Computed values

Q: What does r2SCAN+D3(BJ)-ATM give for orthorhombic CaCuO₂ (Cmmm)?
A: The volume is 11.9 Å³/atom.

Task: estimate the PBEsol result for hexagonal TaCrAlC (P6̄m2).
Answer: volume 12.6 Å³/atom

Task: estimate the r2SCAN result for Ag2In2SeTe3 (C2).
Answer: volume 32.5 Å³/atom

Task: estimate the PBEsol result for tetragonal LaPdZnGa₂ (I4̄m2).
Answer: volume 19.1 Å³/atom

Q: What does Stillinger-Weber (force field) give for Cd2HgZn2S5 (Cm)?
A: The volume is 22.8 Å³/atom.

Q: What does HSE06 give for cubic Sc₆Al₂O (Fm3̄m)?
A: The volume is 19.2 Å³/atom.

Task: estimate the EAM (force field) result for rhombohedral FeCo₅Pd (R3m).
Answer: volume 11.9 Å³/atom

Task: estimate the rev-vdW-DF2 result for monoclinic TlInCl₆ (C2).
Answer: volume 27.3 Å³/atom

Q: What does PBEsol give for triclinic K₄As₃PH₄ (P1)?
A: The volume is 25.6 Å³/atom.

Q: What does r2SCAN give for monoclinic Ag₄Si₂SeSTe₄ (Cm)?
A: The volume is 27.6 Å³/atom.

Q: What does PBEsol give for Fe2Pt6Ni (Fmmm)?
A: The volume is 13.9 Å³/atom.

Q: What does r2SCAN give for CsRbK4O2Cl2 (P4/m)?
A: The volume is 28.9 Å³/atom.

Task: estimate the HSE06 result for monoclinic CaMgHg₂Zn₃S₇ (Cm).
Answer: volume 23.3 Å³/atom

Task: estimate the HSE06 result for Cd2Hg2SiGeSe8 (C2).
Answer: volume 27.0 Å³/atom

Q: What does HSE06 give for monoclinic MgCdZn₂Se₄ (Cm)?
A: The volume is 25.3 Å³/atom.

Task: estimate the PBEsol result for monoclinic Cd₃MgZn₂Se₅Te (Cm).
Answer: volume 26.8 Å³/atom

Q: What does PET-OMAD-S (machine-learned potential) give for monoclinic Hf₂Nb₃C₂N₃ (C2/m)?
A: The volume is 11.2 Å³/atom.

Task: estimate the EAM (force field) result for Pd11PtAl4 (Amm2) (remark: doubtful).
Answer: volume 15.1 Å³/atom

Q: What does PET-OMat-S (machine-learned potential) give for orthorhombic VNi (Cmmm)?
A: The volume is 12.0 Å³/atom.

Q: What does PBEsol give for monoclinic Sr₅Zn₂ (C2/c)?
A: The volume is 39.5 Å³/atom.

Task: estimate the PBEsol result for monoclinic K₂HfZrO₆ (Cm).
Answer: volume 14.2 Å³/atom

Q: What does GFN1-xTB (tight binding) give for Al5NP4 (Imm2)?
A: The volume is 19.5 Å³/atom.

Q: What does vdW-DF2 give for trigonal ordered GaSb₀.₈₇₅P₀.₁₂₅ (P3m1)?
A: The volume is 32.2 Å³/atom.

Task: estimate the PBEsol result for orthorhombic Pd₄Te (Fdd2).
Answer: volume 16.0 Å³/atom

Task: estimate the PET-MAD-S 1.6 (machine-learned potential) result for LaZrTe3 (C2/m).
Answer: volume 31.8 Å³/atom

Task: estimate the OFR2 result for rhombohedral Zr₃Nb₃Au₂ (R32).
Answer: volume 18.8 Å³/atom

Task: estimate the r2SCAN result for YAgTe2 (P-3m1).
Answer: volume 28.9 Å³/atom

Q: What does PBEsol give for triclinic Cd₂Hg₄Se₃S₃ (P1)?
A: The volume is 26.9 Å³/atom.

Q: What does r2SCAN+D3(BJ) give for monoclinic Mo₂SSe₂Te (Cm)?
A: The volume is 21.3 Å³/atom.

Task: estimate the r2SCAN result for monoclinic HfZrTiN₂ (Cm).
Answer: volume 13.2 Å³/atom

Q: What does PET-OMAD-S (machine-learned potential) give for Sr2Au3Ga (Pmm2)?
A: The volume is 24.4 Å³/atom.

Task: estimate the r2SCAN result for tetragonal Co₂NiCuAl₄ (P4mm).
Answer: volume 11.7 Å³/atom